Formula  System  Theory  Remark  In 3d core-level binding energy shift relative to the In average in the defect-free film [eV]
low-density a-InGaZnO4 model with ρ = 4.75 g·cm⁻³  In atom (with a share of the trapped electrons; neighbours O at 2.11, 2.12 and 2.21 Å; nearest metal Zn at 2.64 Å; 1.87 Å from the defect) at an O vacancy (charge 0; the missing O was bonded to 2 In and 1 Zn; nearest metals Zn at 1.6 Å, In at 1.9 Å, In at 2.5 Å, Ga at 3.0 Å and Ga at 3.5 Å)  LAK ΔSCF on r²SCAN geometries  not checked against measurements; a learned potential made the glass  -0.14